Within GGA-PBEsol, CdHg₂SeTe₂ (space group I-4m2) is found to have a wavenumber of the lowest-lying optical phonon at the Brillouin zone centre (negative if imaginary) of 21.03 1/cm.
Within MVS, TiO₂ (space group Pna2₁) is found to have a calculated lowest direct bandgap of 3.988 eV. Experimentally, TiO2 (anatase, I41/amd) has a smallest direct gap of 3.5 eV.
La₄SnSe₂S (space group I4/mmm) was studied in GGA-PBEsol, where its calculated VBM–CBM gap equals 0.00 eV.
Within r²SCAN, LuCu4Au (space group F-43m) (remark: without LO-TO splitting) is found to have a highest phonon wavenumber at q = 0 (without LO–TO splitting) of 299 1/cm.
Within SevenNet-0 (machine-learned potential), MgBeGeSiAs₄ (space group I-4) is found to have a modulus of rigidity (Hill average) of 20.26 GPa, an isotropic Young's modulus in the Voigt–Reuss–Hill (VRH) scheme of 54.85 GPa, an elastic stiffness constant C11 of 83.05 GPa, an elastic stiffness constant C12 of 54.53 GPa, an elastic stiffness constant C13 of 50.88 GPa and an elastic stiffness constant C33 of 83.19 GPa.
ZnCd₂C₃N₆ (space group C2/m) (-1% equibiaxial strain in (010)) was studied in HSE, where its calculated lowest direct bandgap equals 3.719 eV.
Within WC, AgScPbO4 (space group I-4) (remark: doubtful: it relaxed to a cell whose proportions differ from the given one's by over 8%) is found to have a V/N of 18.2 A^3/atom.
Within r2SCAN+SOC, LaPdIn₂Si (space group Imm2) is found to have a V/N of 22.2 A^3/atom.
Hf2SnTe3H6 (space group Cm) was studied in PET-OMAD-S (machine-learned potential), where its bulk modulus equals 67 GPa.
BiSbTe3 (space group P2/m) (at 1.5 GPa) was studied in r2SCAN+D4, where its V/N equals 32.7 A^3/atom.
Sn₄SSeTe₂ (space group Pmm2) (with the lattice vectors of Pb₄SSeTe₂) was studied in r²SCAN, where its mean distance to the closest neighbouring atom equals 2.924 angstrom and its average Sn-site bond length (6 nearest neighbors) equals 3.174 angstrom.
In₂GaAsSb₂ (space group P3m1) (-1.5% equibiaxial strain in (0001)) was studied in r²SCAN, where its V/N equals 30.2 A^3/atom.
Within MN12-SX, Na₂PtSe₂ (space group Cmc2₁) (uniaxially strained by +1.2% along [010]) is found to have a calculated VBM–CBM gap of 1.96 eV.
Within r²SCAN, CaCu2SeS (space group C2/m) is found to have a formation enthalpy of -1.04 eV atom⁻¹.
Within r2SCAN-L, Ca2N2F (space group C2/c) is found to have a calculated VBM–CBM gap of 0.00 eV.
Within r2SCANh, CsLiSeO4 (space group F-43m) is found to have a calculated VBM–CBM gap of 5.87 eV.
LuInB₂O₆ (space group R-3) was studied in GGA-PBEsol, where its long-wavelength refractive index n∞ averaged over polarisation directions equals 1.900 and its ne − no equals -0.111.
HfSn2S3Se3 (space group P3m1) was studied in rVV10, where its bulk modulus equals 36 GPa.
PdPtZn₁₀ (space group C2/m) was studied in r2SCAN+SOC, where its V/N equals 13.9 A^3/atom.
SrCuAgGeS₃Se (space group P1) was studied in HSE (remark: doubtful: this method may have relaxed the cell to another structure than the given one), where its calculated lowest direct bandgap equals 2.144 eV.
Hg₂Mg₄SeTe₅ (space group P3m1) (uniaxially strained by +0.8% along [11-20]) was studied in GGA-PBEsol, where its wavenumber of the lowest-lying optical phonon at the Brillouin zone centre (negative if imaginary) equals 15.14 1/cm.
Within GGA-PBEsol, D019 WCo₃ is found to have a density of electronic states g(E) within roughly 0.2 eV on either side of the Fermi level of 0.757 states/eV per atom, a degree of spin polarisation around EF of -1.81 % and a largest on-site spin moment of 0.308 μB.
LaYO₃ (space group P-3m1) (uniaxial strain ∥ [0001]: +2%, transverse dimensions constant) was studied in GGA-PBEsol, where its calculated lowest direct bandgap equals 3.901 eV.
Within RPA@r2SCAN, ZrAl₂B₆ (space group R-3m) is found to have a formation enthalpy of -0.29 eV atom⁻¹.